Task: estimate the DFT-r2SCAN result for GaIrTiCa (#216).
Answer: cell volume per atom 16.6 A^3/atom